DFT results

PbHf2Si3N8 (space group Pm, no. 6) by DFT (PBEsol) (remark: doubtful) => mh* (harmonic average over directions) 1.257 m_e
Rb3Ge3Br2ClI6 (space group Cm, no. 8) by MACE-MPA-0 (machine-learned potential) => volume per atom 42.6 A^3/atom
TiCrN2 (space group R-3m, no. 166), W_{Ti}, site fraction 1/7 by HSEsol (remark: doubtful) => net spin magnetic moment per cell 12.59 Bohr magnetons, largest single-site spin moment (m_max) 2.687 Bohr magnetons
Sn2CGe (space group P3m1) by SevenNet-l3i5 (machine-learned potential) => ΔHf 0.61 eV per atom
MgSc (space group P4/mmm) by DFT (PBE) => near-Fermi-level density of states (DOS, window half-width ≈ 0.4 eV) 1.075 states/eV per atom
Ru5Rh (space group C2/m), (100) surface, 19.6 Å film by DFT (PBE) => near-Fermi-level density of states (DOS, window half-width ≈ 0.2 eV) 1.166 states/eV per atom
AlCsS2 (space group C2/c, no. 15) by DFT-LDA => mh* (harmonic average over directions) 1.698 m_e, highest zone-center phonon frequency of the computed cell 526.4 cm⁻¹
Tl2ClBr(11-20) slab (space group R-3m, no. 166), 9.1 Å thick by DFT-LDA (remark: doubtful: it includes the strain energy of another functional's geometry) => surface energy 0.22 J/m^2
TiMoN2 (space group P-6m2), (11-20) surface, 5.7 Å film by DFT (PBE) (remark: doubtful: it includes the strain energy of another functional's geometry) => surface energy 2.68 J/m^2
loellingite iron diarsenide, Mn_{Fe}, site fraction 1/8 by DFT-LDA (remark: doubtful: it includes the strain energy of another functional's geometry) => substitution energy 0.58 eV
ilmenite-type zinc metagermanate by DFT (r2SCAN) => calculated largest gap near EF 3.104 eV, calculated electronic gap between occupied and empty levels 3.104 eV
In2ScYN4 (space group C2/m, no. 12) by MACE-MPA-0+D3(BJ) (machine-learned potential) => arithmetic mean of the Voigt and Reuss shear moduli 93.18 GPa, VRH-averaged elastic modulus E 233.2 GPa, Hill-averaged Poisson ratio 0.251, longitudinal wave velocity of the polycrystalline aggregate 6.398 km s⁻¹, isotropic aggregate VS 3.688 km s⁻¹, Debye temperature derived from elastic moduli 522.4 K
AlBN2 (space group R3m), (11-20) surface, 8.6 Å film by PET-OMAD-S (machine-learned potential) => surface energy 1.26 J/m^2
hafnium zirconate (space group P21/m, no. 11) by DFT (PBE) => ΔHf -3.42 eV per atom
TlCu2Te2 (space group I4/mmm, no. 139), neutral Cu_{i}, 25 atoms/cell by DFT (PBEsol) => near-Fermi-level density of states (DOS, window half-width ≈ 0.4 eV) 0.330 states/eV per atom
Ga8TeSe3S4, isolated sheet by DFT (r2SCAN) (remark: doubtful) => valence band maximum below the vacuum level 6.13 eV